## amorphous In-Zn oxide (In:Zn = 1:1), O atom (bonded to 2 In and 2 Zn; 3.19 Å from the defect) at an O vacancy with one H 2.2 Å away (charge -1; as H on metal; the missing O was bonded to 2 In and 1 Zn; the metals nearest to the vacant site are In at 1.6 Å, In at 1.8 Å, Zn at 2.3 Å, In at 3.2 Å and In at 3.3 Å)
r2SCAN results
remark: such values missed their lab check; a learned potential made the glass; the structure isn't a minimum in HSE06; it may ionize in a larger cell; metals trap two of the electrons, and in HSE06 such forms are almost never as stable as charge +1; the sign means little, as η is near 1
quadrupole coupling C_Q of ¹⁷O: 1.90 MHz
field-gradient asymmetry η: 0.94

## Ga-Zn-O in the amorphous phase (Ga:Zn at. ratio 1:1), O atom (bonded to 2 Ga and 1 Zn; 2.82 Å from the defect) at interstitial H (charge -1; as a hydroxyl; nearest metals Zn at 2.4 Å, Zn at 2.5 Å, Ga at 2.6 Å, Ga at 2.8 Å and Zn at 3.0 Å)
r2SCAN results
remark: such values missed their lab check; a learned potential made the glass; metals trap two of the electrons; includes a lasting rearrangement of the glass
quadrupole coupling C_Q of ¹⁷O: 4.76 MHz
field-gradient asymmetry η: 0.60